Simulation summary

r2SCAN+U+rVV10 run on CrNaK₂Br₆ in P2₁/c, #14 finished: magnetic moment = 0.30 μB per atom
DFT-r2SCAN run on Sn₂MnEr in Pbam, #55 finished: net magnetisation without the 4f contribution = 3.66 μB per formula unit, magnetic polarization J with 4f moments omitted = 0.47 T, degree of spin polarisation at the Fermi energy in per cent (4f moments omitted) = -20